amorphous SiO2 with 4.1 OH/nm², trichloro(cyclopentadienyl)hafnium adsorbed on a full inhibitor layer of bis(dimethylamino)dimethylsilane (bound by SiMe2(NMe2)2 + H* → SiC4H12N* + C2H7N; 2.1 per nm²), less one molecule per cell,, 1.45 nm² cell by ωB97M-V//r²SCAN+rVV10 (remark: not checked against measurements; one patch of a glass that a learned potential made; the reference layer relaxed to a lower form; the slab has a lower form) => molecular adsorption energy (negative if bound) -0.81 eV
a-Si3N4 with an areal density of 4.3 per nm² for NH2 and 4.3 per nm² for NH, SiH4 adsorbed, 1.16 nm² cell by rev-vdW-DF2//r²SCAN+rVV10 (remark: not checked against measurements; one patch of a glass that a learned potential made; the slab has a lower form) => molecular adsorption energy (negative if bound) -0.35 eV
bare Ru(0001), MoO2Cl2 adsorbed on a full inhibitor layer of ethanol (bound by EtOH → C2H5O* + ½ H2; 5.7 per nm²), 1.57 nm² cell by optB88-vdW//r²SCAN+rVV10 (remark: not checked against measurements; the adsorbed precursor is ionized, so this holds only at about one per cell) => molecular adsorption energy (negative if bound) -0.81 eV